Computed values

Calculations on Rh2Lu2O7 pyrochlore with DFT (r2SCAN) yield a states at the Fermi level per eV per atom of its element (Lu 5d) of 0.034, a states at the Fermi level per eV per atom of its element (Lu 4f) of 0.004, a states at the Fermi level per eV per atom of its element (Rh 4d) of 0.84 and a states at the Fermi level per eV per atom of its element (O 2p) of 0.14.